Calculated properties

Tl5Sr3 (Cmcm, orthorhombic) by DFT-r2SCAN => small-sphere absorption in water over the 400–700 nm range 26 μm²/μm³, small-sphere absorption in water over the 700–1350 nm range 4.1 μm²/μm³
CoFeScSi2 (I-4m2, tetragonal) by DFT-r2SCAN => small-sphere absorption in water over the 400–700 nm range 16 μm²/μm³, small-sphere absorption in water over the 700–1350 nm range 7.5 μm²/μm³
GaSm3 (Pm-3m, cubic) by DFT-r2SCAN => small-sphere absorption in water over the 400–700 nm range 17 μm²/μm³, small-sphere absorption in water over the 700–1350 nm range 3.8 μm²/μm³
Sr3Pd2Au2Ge4 (Immm) by DFT-r2SCAN => small-sphere absorption in water over the 400–700 nm range 25 μm²/μm³, small-sphere absorption in water over the 700–1350 nm range 10 μm²/μm³
AlFe2Zr2 (Cmmm, orthorhombic) by DFT-r2SCAN => small-sphere absorption in water over the 400–700 nm range 13 μm²/μm³, small-sphere absorption in water over the 700–1350 nm range 4.3 μm²/μm³
Ga6TaHf (P4/mmm, tetragonal) by DFT-r2SCAN => small-sphere absorption in water over the 400–700 nm range 5.9 μm²/μm³, small-sphere absorption in water over the 700–1350 nm range 3.3 μm²/μm³
inverse perovskite InSc3C by DFT-r2SCAN => small-sphere absorption in water over the 400–700 nm range 10 μm²/μm³, small-sphere absorption in water over the 700–1350 nm range 4.4 μm²/μm³
InCuZr (P63mc, hexagonal) by DFT-r2SCAN => small-sphere absorption in water over the 400–700 nm range 15 μm²/μm³, small-sphere absorption in water over the 700–1350 nm range 4.7 μm²/μm³
MoCr2MnO8 (Cmmm, orthorhombic) by r²SCAN+U => small-sphere absorption in water over the 400–700 nm range 10 μm²/μm³, small-sphere absorption in water over the 700–1350 nm range 3.8 μm²/μm³
RuPd2Te2 (Ibam, orthorhombic) by DFT-r2SCAN => small-sphere absorption in water over the 400–700 nm range 14 μm²/μm³, small-sphere absorption in water over the 700–1350 nm range 5.0 μm²/μm³
La2PdGa8 (P4/mmm) by DFT-r2SCAN => small-sphere absorption in water over the 400–700 nm range 14 μm²/μm³, small-sphere absorption in water over the 700–1350 nm range 3.6 μm²/μm³
IrRh3Sr2 (R-3m, rhombohedral) by DFT-r2SCAN => small-sphere absorption in water over the 400–700 nm range 19 μm²/μm³, small-sphere absorption in water over the 700–1350 nm range 3.2 μm²/μm³
BiAg2Mg2 (P4/mbm, tetragonal) by DFT-r2SCAN => small-sphere absorption in water over the 400–700 nm range 11 μm²/μm³, small-sphere absorption in water over the 700–1350 nm range 2.8 μm²/μm³
CuPtSrGe2 (I-4m2, tetragonal) by DFT-r2SCAN => small-sphere absorption in water over the 400–700 nm range 22 μm²/μm³, small-sphere absorption in water over the 700–1350 nm range 9.4 μm²/μm³
Sc6Te3Se2S (C2/m, monoclinic) by DFT-r2SCAN => small-sphere absorption in water over the 400–700 nm range 19 μm²/μm³, small-sphere absorption in water over the 700–1350 nm range 7.2 μm²/μm³
YHg2 (P6/mmm) by DFT-r2SCAN => small-sphere absorption in water over the 400–700 nm range 18 μm²/μm³, small-sphere absorption in water over the 700–1350 nm range 6.3 μm²/μm³
Nb2RhPt (I4/mmm) by DFT-r2SCAN => small-sphere absorption in water over the 400–700 nm range 11 μm²/μm³, small-sphere absorption in water over the 700–1350 nm range 4.6 μm²/μm³
L12 Pt3Pu by DFT-r2SCAN => small-sphere absorption in water over the 400–700 nm range 6.6 μm²/μm³, small-sphere absorption in water over the 700–1350 nm range 2.4 μm²/μm³
Zr3NiIr2Zn3 (P-62m) by DFT-r2SCAN => small-sphere absorption in water over the 400–700 nm range 13 μm²/μm³, small-sphere absorption in water over the 700–1350 nm range 5.5 μm²/μm³
RuRh6Zn (P4/mmm) by DFT-r2SCAN => small-sphere absorption in water over the 400–700 nm range 7.1 μm²/μm³, small-sphere absorption in water over the 700–1350 nm range 1.5 μm²/μm³
Hf4AlP (P4/mcc) by DFT-r2SCAN => small-sphere absorption in water over the 400–700 nm range 15 μm²/μm³, small-sphere absorption in water over the 700–1350 nm range 4.9 μm²/μm³
AlCa4Ge3 (Pmm2, orthorhombic) by DFT-r2SCAN => small-sphere absorption in water over the 400–700 nm range 12 μm²/μm³, small-sphere absorption in water over the 700–1350 nm range 6.1 μm²/μm³
InIrCa (P-62m, hexagonal) by DFT-r2SCAN => small-sphere absorption in water over the 400–700 nm range 16 μm²/μm³, small-sphere absorption in water over the 700–1350 nm range 4.6 μm²/μm³
ZnFeHf2 (P4/mmm, tetragonal) by DFT-r2SCAN => small-sphere absorption in water over the 400–700 nm range 12 μm²/μm³, small-sphere absorption in water over the 700–1350 nm range 6.0 μm²/μm³
Pd2Cu2Ag7 (C2/m) by DFT-r2SCAN => small-sphere absorption in water over the 400–700 nm range 26 μm²/μm³, small-sphere absorption in water over the 700–1350 nm range 4.6 μm²/μm³
La4YSc3Se8 (R-3m) by DFT-r2SCAN => small-sphere absorption in water over the 400–700 nm range 35 μm²/μm³, small-sphere absorption in water over the 700–1350 nm range 15 μm²/μm³
MoWTa2 (P4/mmm, tetragonal) by DFT-r2SCAN => small-sphere absorption in water over the 400–700 nm range 14 μm²/μm³, small-sphere absorption in water over the 700–1350 nm range 4.2 μm²/μm³
CuRhSi (P4/nmm, tetragonal) by DFT-r2SCAN => small-sphere absorption in water over the 400–700 nm range 11 μm²/μm³, small-sphere absorption in water over the 700–1350 nm range 4.2 μm²/μm³
Hf3AlB8 (P6/mmm) by DFT-r2SCAN => small-sphere absorption in water over the 400–700 nm range 13 μm²/μm³, small-sphere absorption in water over the 700–1350 nm range 5.2 μm²/μm³
Pd3As2 (Ibam, orthorhombic) by DFT-r2SCAN => small-sphere absorption in water over the 400–700 nm range 16 μm²/μm³, small-sphere absorption in water over the 700–1350 nm range 4.5 μm²/μm³
IrPdCuS4 (Imma, orthorhombic) by DFT-r2SCAN => small-sphere absorption in water over the 400–700 nm range 13 μm²/μm³, small-sphere absorption in water over the 700–1350 nm range 5.2 μm²/μm³
Pr3AlN (Pm-3m) by r²SCAN+rVV10 => small-sphere absorption in water over the 400–700 nm range 17 μm²/μm³, small-sphere absorption in water over the 700–1350 nm range 4.0 μm²/μm³